DFT results

baddeleyite-type HfO2, As_O, charge 0, spin 1/2, on the O site with 3 Hf at a mean 2.08 Å, about C1 symmetry, nucleus: Hf with 6 O at 2.06 to 2.28 Å and 1 As at 2.50 Å, 2.5 Å from the atom with the most spin; HSE (remark: this charge is never the stable one; the isotropic part lacks core polarization); ¹⁷⁷Hf HFC principal value Aii (lowest in magnitude): 79.0 MHz; principal component of A(¹⁷⁷Hf) with the second-largest magnitude: 80.3 MHz; ¹⁷⁷Hf A-tensor eigenvalue of largest magnitude: 104 MHz